Calculated properties

We ran r2SCAN+rVV10 on YAg2Si2 (yttrium silver silicide) (No. 139) and found that its volume per atom is 18.2 Å3/atom. We ran r2SCAN on AsBBi3Ga3 (No. 8) and found that its volume per atom is 26.4 Å3/atom.